First-principles data

formula, system, functional, remark, onset of the O K-edge absorption (where the cross-section reaches 0.25 Mb) [eV], centroid of the O K-edge absorption (over 528 to 548 eV) [eV], peak energy of the O K-edge absorption (1st of 2 peaks) [eV], peak energy of the O K-edge absorption (2nd of 2 peaks) [eV]
amorphous InGaZnO4, "O atom (neighbours Ga at 1.89 Å (which has 4 O), Ga at 1.91 Å (4 O), Zn at 2.08 Å (4 O), Zn at 2.14 Å (4 O); 2.8 Å from the defect) at an O vacancy (charge 0; the missing O was bonded to 2 Ga and 1 Zn; nearest metals Ga at 1.3 Å, Zn at 1.9 Å, Ga at 2.5 Å, Ga at 3.1 Å and Zn at 3.4 Å), 1 eV broadening, energy scale calibrated to ZnO's measured peak", r2SCAN with a full core hole, such values missed their lab check; a learned potential made the glass, 532.85, 538.71, 535.4, 546.6